Simulation summary

At the mBEEF level, the (11-20) surface of RbCrSe2 [R-3m] (7.6 Å film) shows an electron affinity of 3.2 eV.
At the GGA-PBEsol level, the (010) face of InGa3P2As2 [Cm, No. 8] (film thickness 8.0 Å) shows an electron affinity of 4.1 eV.